First-principles data

| compound | system | functional | min. Pt-C distance (centre to ligand) [angstrom] | longest center-to-ligand Pt–C distance [angstrom] | carbon–platinum–carbon angle [°] | smallest C-Pt-vtms angle [degrees] | largest C-Pt-vtms angle [degrees] |
|---|---|---|---|---|---|---|---|
| gaseous Pt(vtms)(CO)2⁺ | doublet, cation of: dicarbonyl(vinyltrimethylsilane)platinum | ωB97X-D3(BJ) | 1.955 | 2.233 | 98 | 107 | 154 |